At the r²SCAN level, half-Heusler TiRhSb [F-43m] shows a highest polar longitudinal frequency of 279 cm-1.